Calculated properties

| crystal | symmetry | case | method | remark | result |
|---|---|---|---|---|---|
| Sc₂SiTe | R-3m | P-for-Si substitution (P_Si), 1 in every 7 substituted | HSE06 | - | density of states within about 0.4 eV of the Fermi level 0.150 states/eV per atom |
| Ba2MgAu | R3m | - | r2SCAN+SOC | - | density of states within about 0.4 eV of the Fermi level 0.928 states/eV per atom |
| Al₄CuAg₃La₂ | P-4m2 | - | GGA-PBEsol | - | density of states within about 0.4 eV of the Fermi level 0.643 states/eV per atom; shear modulus (Hill average) 29.32 GPa; Young's modulus (Hill average) 79.08 GPa; elastic constant C11 139.1 GPa; elastic constant C12 45.71 GPa; elastic constant C13 77.12 GPa |
| GaPd₂Mg | P4/mmm | neutral Mg antisite on the Pd site (Mg_Pd), 32 atoms/cell | HSE06 | - | density of states within about 0.4 eV of the Fermi level 0.310 states/eV per atom |
| Sn₆LaMg | P4/mmm | neutral La vacancy (V_La), 32 atoms/cell | HSE06 | - | density of states within about 0.4 eV of the Fermi level 0.399 states/eV per atom |
| MgAu5Al | P4/mmm | neutral Au vacancy (11-fold site), 28-atom cell | GGA-PBEsol | - | density of states within about 0.4 eV of the Fermi level 0.308 states/eV per atom |
| Pt₂Si₃ | P6₃/mmc | Fe-for-Si substitution (Fe_Si) (6-fold site), x_Fe = 4.17% | vdW-DF-cx | - | density of states within about 0.4 eV of the Fermi level 0.309 states/eV per atom; spin polarisation near the Fermi level -4.34 %; net spin moment of the cell 3.076 μB; largest spin moment on one atom 2.944 μB |
| Mo₂TiWS₈ | Pmm2 | - | HSE03 | - | density of states within about 0.4 eV of the Fermi level 0.209 states/eV per atom |
| Ir₆RuV | P4/mmm | neutral Ir antisite on the Ru site (Ir_Ru), 32 atoms/cell | r2SCAN-L | - | density of states within about 0.4 eV of the Fermi level 0.926 states/eV per atom |
| Zn₄Pt₄Sr₃ | C2/m | In-for-Zn substitution (In_Zn) (4-fold site), 1 in every 12 substituted | r2SCAN+SOC | - | density of states within about 0.4 eV of the Fermi level 0.367 states/eV per atom |
| Ga₆Ir₂CeLa | Amm2 | - | HSE06 | - | density of states within about 0.4 eV of the Fermi level 0.565 states/eV per atom |
| Pt₇Sc₃Si₄ | P-1 | Nb-for-Sc substitution (Nb_Sc) (16-fold site), 1 in every 6 substituted | r²SCAN | - | density of states within about 0.4 eV of the Fermi level 0.458 states/eV per atom |
| Mo₂W₂Ta₃P₇ | P3m1 | - | HSE06 | - | density of states within about 0.4 eV of the Fermi level 0.283 states/eV per atom |
| Mg5Al9 | R-3m | Si substituting for Al (site 1 of 3), 1 in 36 | optB86b-vdW | - | density of states within about 0.4 eV of the Fermi level 0.415 states/eV per atom |
| Ge2Si3C2 | Cm | neutral C vacancy (site 2 of 4), 42-atom cell | LDA | - | density of states within about 0.4 eV of the Fermi level 0.160 states/eV per atom |
| Cd₂Sc₂₅N₂₇ | I4/mmm | intermediate pair | r2SCAN+rVV10 | - | density of states within about 0.4 eV of the Fermi level 0.177 states/eV per atom |
| SnAg₃La₄ | I4/mmm | - | HSEsol | - | density of states within about 0.4 eV of the Fermi level 0.808 states/eV per atom |
| ZrHf₃S₅Te₃ | P3m1 | - | HSE06+D3(BJ) | - | density of states within about 0.4 eV of the Fermi level 0.145 states/eV per atom |
| NbIrCo2 | P4/mmm | Fe substituting for Co, 1 in 16 | GGA-PBEsol | - | density of states within about 0.4 eV of the Fermi level 0.895 states/eV per atom; spin polarisation near the Fermi level -1.58 %; largest spin moment on one atom 0.860 μB |
| HgNaCsF₆ | P312 | neutral F vacancy (V_F), 27 atoms/cell | GGA-PBEsol | - | density of states within about 0.4 eV of the Fermi level 0.551 states/eV per atom |
| ZnSc₄S₂ | P2₁/m | N-for-S substitution (N_S), 1 in every 8 substituted | r2SCAN+D3(BJ)-ATM | - | density of states within about 0.4 eV of the Fermi level 0.577 states/eV per atom |
| Al₃Cu₂Pt₃ | P4mm | neutral Cu antisite on the Al site (Cu_Al) (next to 6 Al, 4 Cu and 2 Pt), 32 atoms/cell | GGA-PBEsol | - | density of states within about 0.4 eV of the Fermi level 0.361 states/eV per atom |
| TiTaO4 | P21/c | neutral Ta-on-Ti antisite, 36-atom cell | GGA-PBEsol | - | density of states within about 0.4 eV of the Fermi level 0.490 states/eV per atom; spin polarisation near the Fermi level 21.31 %; net spin moment of the cell 4.498 μB; largest spin moment on one atom 0.509 μB |
| In₄AuIrSr₂ | Amm2 | neutral In antisite on the Au site (In_Au), 32 atoms/cell | LAK | - | density of states within about 0.4 eV of the Fermi level 0.426 states/eV per atom |
| Nb₃Zr₃C₂N₄ | P4mm | neutral Nb vacancy (V_Nb) (site 2 of 3), 48 atoms/cell | r²SCAN | - | density of states within about 0.4 eV of the Fermi level 0.291 states/eV per atom |
| SnIn₆Ca | P4/mmm | Mg-for-In substitution (Mg_In) (site 1 of 2), 1 in every 24 substituted | N12 | doubtful | density of states within about 0.4 eV of the Fermi level 0.431 states/eV per atom |
| Ni₂Fe₇ | P-3m1 | Ag-for-Ni substitution (Ag_Ni), 1 in every 8 substituted | r²SCAN | - | density of states within about 0.4 eV of the Fermi level 0.709 states/eV per atom; spin polarisation near the Fermi level -62.22 %; net spin moment of the cell 82.6 μB; largest spin moment on one atom 2.925 μB |
| Co₈Rh₅Ir₃ | P3m1 | Cu-for-Co substitution (Cu_Co) (site 8 of 8), x_Cu = 4.17% | r2SCAN+rVV10 | - | density of states within about 0.4 eV of the Fermi level 0.957 states/eV per atom; spin polarisation near the Fermi level -28.22 %; net spin moment of the cell 50.3 μB; largest spin moment on one atom 2.132 μB |
| L12 Co₃V | - | Nb-for-Co substitution (Nb_Co), x_Nb = 4.17% | HSE06 | - | density of states within about 0.4 eV of the Fermi level 0.355 states/eV per atom |
| CoAlIr₄Pt₆ | Amm2 | - | r²SCAN | not the ground state | density of states within about 0.4 eV of the Fermi level 0.980 states/eV per atom; spin polarisation near the Fermi level -5.57 %; largest spin moment on one atom 2.176 μB |
| MnTiTe₄ | P-3m1 | Bi-for-Ti substitution (Bi_Ti), 1 in every 4 substituted | PBEsol+SOC | - | density of states within about 0.4 eV of the Fermi level 0.627 states/eV per atom; net spin moment of the cell 11.73 μB; largest spin moment on one atom 3.231 μB; largest orbital moment on one atom, in size 0.080 μB |
| FeV2O4 | Fd-3m | Ti substituting for V, 1 in 8 | r²SCAN | - | density of states within about 0.4 eV of the Fermi level 0.556 states/eV per atom; spin polarisation near the Fermi level -99.48 %; net spin moment of the cell 1 μB; largest spin moment on one atom 3.586 μB |